Calculated properties

compound, space group, theory, remark, result
Sb2O(SO4)(TeO3), P-1, r2SCAN, -, antimony 5s occupation number per atom 1.6; occupied Sb 5s band centre relative to the VBM -5.81 eV; antimony 5p occupation number per atom 1.5; occupied Sb 5p band centre relative to the VBM -3.66 eV; tellurium 5s occupation number per atom 1.4; occupied Te 5s band centre relative to the VBM -8.31 eV
Ni7(TeO3)6Cl2, R-3, r2SCAN+U, -, average Bader volume of Ni 8.8 Å³; average Bader volume of Te 21.0 Å³; average Bader volume of Cl 26.4 Å³; average Bader volume of O 13.6 Å³
Rh2ZrAl, P4/mmm, r2SCAN, -, mean atomic volume 15.4 A^3/atom
KAgMnI4, I-4, r2SCAN+U+rVV10, -, average Bader volume of K 22.6 Å³; average Bader volume of Ag 23.4 Å³; average Bader volume of Mn 18.1 Å³; average Bader volume of I 50.2 Å³
Fe3Pt7, C2/m, r2SCAN, "metallic, and in good metals electrons carry most of the heat", B/G ratio 3.17; longitudinal elastic wave velocity (vl) 4.36 km/s; shear sound velocity 2.06 km/s; mean sound velocity vm 2.31 km/s; θD 282 K; lower limit of lattice thermal conductivity 0.79 W/m·K
Ag4As, I4/m, r2SCAN, -, "resistivity × MFP, worst axis 18.8 ×10⁻¹⁶ Ω m²"
Ba2AgAl3, Cm, r2SCAN, -, absorptive part of the interband relative permittivity at 3 eV 12; absorptive part of the interband relative permittivity at 5 eV 4.1
Am2O2Cl, P-3m1, r2SCAN, -, average Bader volume of Am 20.6 Å³; average Bader volume of O 14.1 Å³; average Bader volume of Cl 27.9 Å³